Simulation summary

α-cristobalite SiO2(101) with 4.9 single silanols per nm², band of the bend of OH bonded to Si (mixed with the Si-O stretch of OH bonded to Si; motion of the slab's own bonds; the higher in wavenumber of 2 such; 4 modes per cell), 1.6 nm² cell by r2SCAN+rVV10 (remark: not checked against measurements) => out-of-plane IR intensity per cell 3.7 km/mol